Al4 Ca1 Mg1 (F-43m, no. 216), neutral magnesium on the aluminum site, 48-atom cell by r²SCAN -> average nearest-neighbor outward relaxation at the defect site 0.062 Å, maximum atomic displacement in the host lattice 0.088 Å
cubic perovskite strontium ferrate(IV), substitutional zirconium impurity at the strontium site, 25% Zr by r²SCAN -> relative variation of the volume per atom 2.256 %
Br1 Cl2 Li1 Mg1 (P21/m, no. 11) by PET-OMat-S (machine-learned potential) -> lowest zone-center optical phonon frequency (negative if imaginary) 45.37 cm-1
Ge4 Ni1 Pt2 (R-3m, no. 166) by GGA-PBEsol -> average DOS within approximately ±0.4 eV of the Fermi level 0.372 states/eV per atom
Au8 Fe3 Mn1 Zn4 (Pm-3m, no. 221) by GGA-PBEsol -> formation energy per atom -0.02 eV atom⁻¹
In1 O4 W1 (P21/c, no. 14), substitutional nitrogen impurity at the oxygen site (2-fold site), 1 in 16 by r²SCAN -> average DOS within approximately ±0.4 eV of the Fermi level 0.337 states/eV per atom
Au1 Pd2 Pt1 (C2/m, no. 12), substitutional silver impurity at the gold site, 1 in 9 by r²SCAN -> average DOS within approximately ±0.4 eV of the Fermi level 1.197 states/eV per atom
Ag1 Ba2 Ga4 Ge3 (C222, no. 21), substitutional lithium impurity at the gallium site (site 1 of 3), 1 in 12 by r²SCAN -> lattice parameter a 6.567 Å, unit-cell parameter b 6.586 Å, unit-cell parameter c 10.54 Å, average distance from the dopant site to its 4 nearest neighbors 2.722 Å, relative variation of the volume per atom -0.766 %
Mo2V3Co (R-3m) by r²SCAN (remark: doubtful: the reference from which the result counts may be unsound) -> formation energy per atom 0.04 eV atom⁻¹
Bi3 Cu1 La5 (P63/mcm, no. 193), substitutional gadolinium impurity at the lanthanum site (8-fold site), 1 in 20 by GGA-PBEsol -> lattice parameter a 9.682 Å, unit-cell parameter c 6.608 Å, average distance from the dopant site to its 8 nearest neighbors 3.370 Å, relative variation of the volume per atom -0.429 %
Ca1 O2 Zn1(10-10) (P3121, no. 152), 11.0 Å film by HISS -> IP 6.25 eV
SrLaTeSe (R3m), neutral Se vacancy, 28-atom cell by GGA-PBEsol -> average DOS within approximately ±0.4 eV of the Fermi level 0.519 states/eV per atom
Cs1 Fe1 Mo2 O8 (P-3m1, no. 164), neutral vacant oxygen site (3-fold site), 36-atom cell by HSE (remark: not the ground state) -> computed largest gap near E_F 1.556 eV, computed energy of the lowest unoccupied state relative to the highest occupied state 0.695 eV, total magnetic moment per cell 13 μ_B, maximum local spin moment 4.049 μ_B
Al12 Cr1, (001)-oriented film, about 8 Å thick by HSEsol -> computed electronic band gap 0.00 eV
Br3 Fe1 Tl1(010) (Pnma, no. 62), 3.8 Å film by r²SCAN -> magnetic moment per atom 0.80 μB per atom
Ge1 Mg3 P4 Rb2 (C222, no. 21), substitutional sulfur impurity at the phosphorus site, 1 in 16 by HSE -> lattice parameter a 6.013 Å, unit-cell parameter b 14.39 Å, unit-cell parameter c 6.020 Å, average distance from the dopant site to its 4 nearest neighbors 2.668 Å, relative variation of the volume per atom 0.558 %
Ga3 In5 Se8 (Pm, no. 6), neutral vacant selenium site (site 8 of 8), 32-atom cell, from the pure elements by SevenNet-0+D3(BJ) (machine-learned potential) -> defect formation energy 2.00 eV
Fe2Ga3 (P-3m1), (0001) surface, 9.8 Å film by MACE-MPA-0 (machine-learned potential) -> surface energy 1.30 J m-2
Al5 N6 Sc1(10-10) (P31m, no. 157), 9.6 Å film by r²SCAN -> EA 2.66 eV
Al7 As7 In1 P1 (Cm, no. 8), neutral vacant arsenic site (site 4 of 5), 32-atom cell by TASK -> maximum local spin moment 0.101 μ_B
La2Fe2Al2C (C2/m), (010) surface, 10.5 Å film by r²SCAN -> vacuum work function 3.54 eV
Ge2 Mg1 Sc2(101) (P4/mbm, no. 127), 12.0 Å film by r²SCAN -> surface energy 1.59 J m-2
Ag4 La1 Mg8 (I4/mmm, no. 139) by MS-B86bl (remark: doubtful: it includes the strain energy of another functional's geometry) -> formation energy per atom -0.24 eV atom⁻¹
In2 Pt1 (Fm-3m, no. 225) by BLYP -> average DOS within approximately ±0.4 eV of the Fermi level 0.431 states/eV per atom
Cu3SbS4 (Pmn21), Ge substituting for Sb, 1 in 4 by r²SCAN -> substitution energy E_sub -1.03 eV
Ag1 C1 N1 O1 (P21/m, no. 11), substitutional ruthenium impurity at the silver site, 1 in 8 by r²SCAN+rVV10 -> total magnetic moment per cell 3 μ_B
Mo1 N3 Ta2 (P-6m2, no. 187), substitutional arsenic impurity at the nitrogen site (next to 6 Ta), 1 in 12 by HSE -> average DOS within approximately ±0.4 eV of the Fermi level 0.239 states/eV per atom
C1 N3 Zr6 (C2, no. 5) by PET-OMat-S (machine-learned potential) -> volume 15.0 A^3/atom
Ge1 Ir1 Sr2(010) (Amm2, no. 38), 11.8 Å film by BLYP -> vacuum work function 2.75 eV
BeZn3SeTe3 (Cm) by SG4 -> formation energy per atom -0.38 eV atom⁻¹
As1 Ga2 In2 Sb3(11-20) (P3m1, no. 156), 6.6 Å film by LDA -> IP 5.09 eV
SnGeO4 (Pmmm) by GGA-PBEsol -> formation energy per atom -1.66 eV atom⁻¹